| Crystal | Method | d(C-H) for the reacting bond of reactant 1 [angstrom] | Mayer's bond order for the reacting carbon-hydrogen bond in the first-listed reactant | Hf Hirshfeld charge (first reactant) [e] | Hirshfeld (stockholder) charge on the carbon atom at the site of reaction in the first reactant [e] |
|---|---|---|---|---|---|
| homogeneous gas reaction Hf(CH₃O)₄ + H → Hf(CH₃O)₃(HCHO) + H₂ (abstraction by H) | ωB97X-D3(BJ) | 1.10 | 0.98 | 0.88 | -0.03 |